Computed values

aqueous cleavage of the Si-O bond of SiF3-OH by OH⁻, 3 further explicit waters, etchant at 1 mol/L, an alternative to the lowest path found, associative path | DLPNO-CCSD(T)/CBS//B3LYP-D4 plus ωB97M-V/SMD solvation (remark: this method missed its lab check) | activation free energy at 25 °C (largest rise from the reactants or any earlier minimum) 80.3 kJ/mol
the aqueous cleavage of the Si-Si bond of SiH(OH)-SiH2 in the ring SiH(OH)(SiH2)4 (a cluster model of amorphous silicon) by OH⁻, 3 further explicit waters, etchant at 1 mol/L, direct path with no adduct | PBE0-D3(BJ)/SMD//B3LYP-D4 (remark: this method missed its lab check; a lower path may exist) | activation free energy at 25 °C (largest rise from the reactants or any earlier minimum) 78.0 kJ/mol | decadic logarithm of the Eyring–Polanyi rate per bond in s⁻¹ at 25 °C with etchant at 1 mol dm⁻³ -0.9
aqueous HF/acetic acid etch step that breaks the Si-O bond of the SiO<sub>2</sub> model cluster Si(OH)<sub>2</sub>F-OSi(OH)<sub>3</sub>, 3 further explicit waters, etchant at 1 mol/L, its parts already together, associative path | PBE0-D3(BJ)/SMD//B3LYP-D4 (remark: this method missed its lab check) | activation free energy at 25 °C (largest rise from the reactants or any earlier minimum) 38.5 kJ/mol | log10 of the reaction rate per bond in 1/s from the Eyring equation at 25 °C with the preassociated etchant complex at 1 M 6.1
the aqueous cleavage of the Si-N bond of SiH(OH)2-NHSiH3 (a cluster model of silicon nitride) by acid hydrolysis with H3O⁺, 3 further explicit waters, etchant at 1 mol/L, associative path | PBE0-D3(BJ)/SMD//B3LYP-D4 (remark: this method missed its lab check; the vibrations don't confirm a saddle; ωB97M-V's Si-N barriers are far below those from measured etch rates) | activation free energy at 25 °C (largest rise from the reactants or any earlier minimum) 41.8 kJ/mol | decadic logarithm of the Eyring–Polanyi rate per bond in s⁻¹ at 25 °C with etchant at 1 mol dm⁻³ 5.5